First-principles data

When Si self-diffusion in bulk diamond-cubic Si (charge 0) is calculated with GGA-PBEsol (remark: not checked against measurements), the silicon self-interstitial formation energy is 3.26 eV.